DFT results

intermetallic W₅Mo₇ (space group P2/m), neutral C interstitial, 24-atom simulation cell
functional: r2SCAN
maximum displacement of a host atom from its unrelaxed position: 0.360 Å

Pd₂P (palladium phosphide) (space group P31m), neutral H interstitial, 27-atom simulation cell
functional: PBEsol
maximum displacement of a host atom from its unrelaxed position: 0.415 Å

Mo3ReS4Se4 (space group Imm2), neutral Re interstitial, 24-atom cell
functional: r2SCAN+rVV10
remark: doubtful: the cells may differ in a second way, such as a distortion that only some of them made, so their differences needn't come from the stated change
maximum displacement of a host atom from its unrelaxed position: 1.132 Å

intermetallic Sr₈PtBi₅ (space group I-4), neutral Sr self-interstitial, 28-atom simulation cell
functional: r2SCAN
maximum displacement of a host atom from its unrelaxed position: 0.823 Å

SrAcFeO₄ (strontium actinium iron oxide) (space group I4mm), neutral H interstitial, 35-atom simulation cell
functional: r2SCAN
maximum displacement of a host atom from its unrelaxed position: 0.251 Å

Y₂ZrN₃ (yttrium zirconium nitride) (space group I4/mmm), neutral O interstitial, 30-atom simulation cell
functional: r2SCAN
maximum displacement of a host atom from its unrelaxed position: 0.291 Å

KAgRuCl₆ (potassium silver ruthenium chloride) (space group P312), neutral Ag self-interstitial, 27-atom simulation cell
functional: r2SCAN
maximum displacement of a host atom from its unrelaxed position: 0.397 Å

Y₂Sc₄Ge₃O₂ (space group I4/mmm), neutral H interstitial, 33-atom simulation cell
functional: r2SCAN
maximum displacement of a host atom from its unrelaxed position: 0.151 Å

Zn₄S₃Te (space group R3m), neutral Zn self-interstitial, 48-atom simulation cell
functional: HSE06
maximum displacement of a host atom from its unrelaxed position: 0.291 Å

Pb₇S₄Se₃ (space group P1), neutral S vacancy (site 4 of 4), 28-atom simulation cell
functional: PBEsol
maximum displacement of a host atom from its unrelaxed position: 0.474 Å

alpha-Bi₂SeO₅, neutral Xe interstitial, 32-atom simulation cell
functional: r2SCAN+D3(BJ)
maximum displacement of a host atom from its unrelaxed position: 0.749 Å

intermetallic Sc₅Ir₃ (space group P-1), neutral Ir self-interstitial, 32-atom simulation cell
functional: r2SCAN
maximum displacement of a host atom from its unrelaxed position: 0.246 Å

Ag12Zn3Sn (space group P4/mmm), neutral Ar interstitial, 32-atom cell
functional: r2SCAN
maximum displacement of a host atom from its unrelaxed position: 1.250 Å

In₂Al₄N₃P₃ (space group P3m1), neutral N vacancy (site 2 of 3), 48-atom simulation cell
functional: r2SCAN
maximum displacement of a host atom from its unrelaxed position: 0.047 Å

SrAl2S4 (space group Cccm), neutral O interstitial, 28-atom cell
functional: r2SCAN
maximum displacement of a host atom from its unrelaxed position: 0.615 Å

intermetallic Ca₂GaAl (space group Cmcm), neutral H interstitial, 32-atom simulation cell
functional: r2SCAN
maximum displacement of a host atom from its unrelaxed position: 0.130 Å

CaPdRhGe2 (space group I-4m2), neutral Ca interstitial, 25-atom cell
functional: r2SCAN
maximum displacement of a host atom from its unrelaxed position: 1.732 Å

intermetallic RhNi₄CuAl₆ (space group Amm2), neutral H interstitial, 24-atom simulation cell
functional: r2SCAN
maximum displacement of a host atom from its unrelaxed position: 0.139 Å

Ba₂GaSi₃ (barium gallium silicide) (space group Fmmm), neutral Ga self-interstitial, 24-atom simulation cell
functional: r2SCAN
maximum displacement of a host atom from its unrelaxed position: 0.314 Å

intermetallic Ba₂Zn₆Sn₃ (space group P31m), neutral Zn self-interstitial, 33-atom simulation cell
functional: PBEsol
maximum displacement of a host atom from its unrelaxed position: 1.155 Å

GeSe (space group Cm), neutral Cu interstitial, 30-atom simulation cell
functional: r2SCAN
maximum displacement of a host atom from its unrelaxed position: 0.125 Å

intermetallic Mg₃Ag₄Al (space group R-3m), neutral Al-on-Ag antisite (next to 6 Ag, 1 Al and 7 Mg), 32-atom simulation cell
functional: r2SCAN
maximum displacement of a host atom from its unrelaxed position: 0.051 Å

ScIn₆GaN₈ (scandium indium gallium nitride) (space group Pm), neutral In self-interstitial, 32-atom simulation cell
functional: PBEsol
maximum displacement of a host atom from its unrelaxed position: 1.412 Å

2H-NbTe2 (space group P63/mmc), neutral Te interstitial, 24-atom cell
functional: r2SCAN+D3(BJ)
maximum displacement of a host atom from its unrelaxed position: 0.316 Å

BaCa3Al8 (space group Cm), neutral Ca interstitial, 36-atom cell
functional: r2SCAN
maximum displacement of a host atom from its unrelaxed position: 1.637 Å

intermetallic MgGdIn (space group P-62m), neutral Ar interstitial, 27-atom simulation cell
functional: PBEsol
maximum displacement of a host atom from its unrelaxed position: 0.608 Å

La2ScPt3Si4 (space group P-4m2), neutral Pt interstitial, 30-atom cell
functional: r2SCAN
maximum displacement of a host atom from its unrelaxed position: 1.204 Å

Ga7P3AsSb3 (space group Cm), neutral O interstitial, 42-atom cell
functional: r2SCAN
maximum displacement of a host atom from its unrelaxed position: 0.466 Å

PdAg15 (space group P-6m2), neutral Ag interstitial, 32-atom cell
functional: r2SCAN
maximum displacement of a host atom from its unrelaxed position: 0.574 Å

intermetallic Zr₃Ir₂RhAl₃ (space group P31m), neutral C interstitial, 27-atom simulation cell
functional: r2SCAN
maximum displacement of a host atom from its unrelaxed position: 0.238 Å

Sr₂SnO₄ (strontium tin oxide) (space group Pbam), neutral Sr self-interstitial, 28-atom simulation cell
functional: r2SCAN
maximum displacement of a host atom from its unrelaxed position: 1.226 Å

KScSe2 (space group R-3m), neutral Se interstitial, 28-atom cell
functional: r2SCAN
maximum displacement of a host atom from its unrelaxed position: 1.140 Å